DFT results

HSE06 gives the (11-20) face of trigonal platinum cobalt germanide PtCoGe (No. 156) (6.1 Å thick film) a near-Fermi-level density of states (DOS, window half-width ≈ 0.2 eV) of 0.350 states/eV per atom, a spin polarization around the Fermi energy of -13.26 % and a max. atomic spin moment m<sub>s</sub> of 2.153 μB. r2SCAN predicts that cubic vanadium nitride V<sub>4</sub>N (No. 221) has a volume of 11.9 Å³/atom.